Computed values

When an O atom (bonded to 1 In and 3 Zn at 1.92 to 2.16 Å) in amorphous 4:2:3 indium-gallium-zinc oxide (quenched sample no. 6, free of defects) is calculated with r²SCAN with semicore states (remark: such values missed their lab check; a learned potential made the glass; the sign means little, as η is near 1), the ¹⁷O quadrupolar coupling constant C_Q is -1.83 MHz.
When an O atom (bonded to 1 In, 1 Ga and 2 Zn; 3.13 Å from the defect) at an O vacancy (charge 0; the missing O was bonded to 1 Ga and 2 Zn; nearest metals Ga at 1.5 Å, Zn at 1.6 Å, Zn at 2.0 Å, Zn at 3.5 Å and Zn at 3.6 Å) in amorphous 1:1:2 indium-gallium-zinc oxide is calculated with r2SCAN meta-GGA (remark: such values missed their lab check; a learned potential made the glass), the ¹⁷O quadrupolar coupling constant C_Q is 4.08 MHz and the electric field gradient asymmetry parameter is 0.87.
We ran HSE06 on r²SCAN geometries on an O atom (bonded to 2 In and 1 Ga at 1.86 to 2.13 Å) in amorphous InGaZnO4 cooled from the melt at 270 K/ps (quenched sample no. 3, free of defects) (remark: such values missed their lab check; a learned potential made the glass) and found that its ¹⁷O quadrupolar coupling constant C_Q is 4.89 MHz.
We ran r²SCAN with semicore states on an O atom (bonded to 2 Ga and 1 Zn at 1.78 to 1.98 Å) in amorphous 2:2:1 indium-gallium-zinc oxide (quenched sample no. 5, free of defects) (remark: such values missed their lab check; a learned potential made the glass) and found that its ¹⁷O quadrupolar coupling constant C_Q is -4.24 MHz.
When an O atom (bonded to 3 In; to 4 In without the defect; 1.71 Å from the defect) at an O vacancy (charge +2; the missing O was bonded to 3 In; nearest metals In at 2.1 Å, In at 2.1 Å, In at 2.3 Å, In at 3.5 Å and In at 3.6 Å) in In2O3 with an amorphous structure is calculated with LAK on r²SCAN geometries (remark: such values missed their lab check; a learned potential made the glass; includes a lasting rearrangement of the glass), the ¹⁷O quadrupolar coupling constant C_Q is 4.21 MHz.
When an O atom (bonded to 1 In and 2 Ga; 3.08 Å from the defect) at an O vacancy (charge +2; the missing O was bonded to 3 In and 1 Ga; nearest metals In at 2.2 Å, Ga at 2.3 Å, In at 2.5 Å, In at 2.6 Å and Ga at 3.8 Å) in a-InGaO (In:Ga = 1:1) is calculated with LAK on r²SCAN geometries (remark: such values missed their lab check; a learned potential made the glass; the sign means little, as η is near 1), the ¹⁷O quadrupolar coupling constant C_Q is -3.86 MHz.
We ran r2SCAN meta-GGA on an O atom (bonded to 3 In at 2.12 to 2.18 Å) in a-InZnO (In:Zn = 5:1) (quenched sample no. 1, free of defects) (remark: such values missed their lab check; a learned potential made the glass) and found that its ¹⁷O quadrupolar coupling constant C_Q is 5.87 MHz and its electric field gradient asymmetry parameter is 0.66.
When an O atom (bonded to 1 In, 1 Ga and 2 Zn; 2.70 Å from the defect) at interstitial H (charge -1; as a hydroxyl; nearest metals Zn at 2.1 Å, Zn at 2.3 Å, Ga at 2.3 Å, In at 2.7 Å and In at 3.0 Å) in amorphous 2:1:1 indium-gallium-zinc oxide is calculated with HSE06 on r²SCAN geometries (remark: such values missed their lab check; a learned potential made the glass; it may ionize in a larger cell; metals trap two of the electrons, and in HSE06 such forms are almost never as stable as charge +1; the sign means little, as η is near 1), the ¹⁷O quadrupolar coupling constant C_Q is 2.89 MHz.
We ran LAK on r²SCAN geometries on an O atom (bonded to 1 In and 3 Zn at 1.94 to 2.13 Å) in amorphous In-Zn oxide (In:Zn = 1:5) (defect-free, quenched sample 2) (remark: such values missed their lab check; a learned potential made the glass) and found that its ¹⁷O quadrupolar coupling constant C_Q is -1.21 MHz.
When an O atom (bonded to 3 In and 1 Zn; 2.82 Å from the defect) at an O vacancy (charge 0; the missing O was bonded to 2 In and 1 Zn; nearest metals In at 1.7 Å, In at 1.9 Å, Zn at 2.1 Å, In at 3.4 Å and In at 3.5 Å) in amorphous 10:1:1 indium-gallium-zinc oxide is calculated with LAK on r²SCAN geometries (remark: such values missed their lab check; a learned potential made the glass; it may ionize in a larger cell), the ¹⁷O quadrupolar coupling constant C_Q is 1.62 MHz.
We ran LAK on r²SCAN geometries on an O atom (neighbours Ga at 1.80 Å (which has 4 O), Ga at 1.97 Å (5 O), In at 2.16 Å (6 O), In at 2.30 Å (5 O); 2.64 Å from the defect) at interstitial H (charge -1; as H on metal; nearest metals In at 1.9 Å, In at 1.9 Å, Ga at 2.7 Å, Ga at 2.8 Å and Ga at 3.3 Å) in a-InGaO (In:Ga = 1:2) (remark: such values missed their lab check; a learned potential made the glass; usually not the lowest form at this charge; the sign means little, as η is near 1) and found that its ¹⁷O quadrupolar coupling constant C_Q is 2.68 MHz and its electric field gradient asymmetry parameter is 0.92.
When an O atom (bonded to 1 Ga and 2 Zn; 3.46 Å from the defect) at interstitial H (charge +1; as a hydroxyl; nearest metals Zn at 2.5 Å, Zn at 2.7 Å, Zn at 2.8 Å, Ga at 2.8 Å and Ga at 3.1 Å) in a-GaZnO (Ga:Zn = 1:2) is calculated with HSE06 on r²SCAN geometries (remark: such values missed their lab check; a learned potential made the glass; includes a lasting rearrangement of the glass), the ¹⁷O quadrupolar coupling constant C_Q is 3.22 MHz.
We ran HSE06 on r²SCAN geometries on an O atom (bonded to 1 In and 2 Ga; 2.77 Å from the defect) at an O vacancy holding two H (charge +2; as one H on metal and a hydroxyl; the missing O was bonded to 2 In, 1 Ga and 1 Zn; nearest metals In at 2.0 Å, In at 2.2 Å, Ga at 2.2 Å, Zn at 2.9 Å and Ga at 3.4 Å) in amorphous 3:1:2 indium-gallium-zinc oxide (remark: such values missed their lab check; a learned potential made the glass) and found that its ¹⁷O quadrupolar coupling constant C_Q is 5.50 MHz.
We ran r2SCAN meta-GGA on an O atom (bonded to 3 Ga; 3.15 Å from the defect) at an O vacancy (charge +2; the missing O was bonded to 3 Ga; nearest metals Ga at 2.4 Å, Ga at 2.5 Å, Ga at 2.6 Å, Ga at 3.5 Å and Ga at 3.5 Å) in Ga2O3 with an amorphous structure (remark: such values missed their lab check; a learned potential made the glass; includes a lasting rearrangement of the glass) and found that its ¹⁷O quadrupolar coupling constant C_Q is 6.16 MHz and its electric field gradient asymmetry parameter is 0.53.
We ran HSE06 on r²SCAN geometries on an O atom (bonded to 1 In, 1 Ga and 1 Zn; 2.26 Å from the defect) at an O vacancy (charge +2; the missing O was bonded to 1 In and 3 Ga; nearest metals Ga at 2.2 Å, In at 2.3 Å, Ga at 2.5 Å, Ga at 2.6 Å and Ga at 3.0 Å) in amorphous In-Ga-Zn oxide (In:Ga:Zn = 1:3:2) (remark: such values missed their lab check; a learned potential made the glass) and found that its ¹⁷O quadrupolar coupling constant C_Q is 4.94 MHz.
We ran LAK on r²SCAN geometries on an O atom (bonded to 3 In and 1 Zn at 2.06 to 2.17 Å) in a-InZnO (In:Zn = 1:1) (quenched sample no. 1, free of defects) (remark: such values missed their lab check; a learned potential made the glass) and found that its ¹⁷O quadrupolar coupling constant C_Q is -2.62 MHz.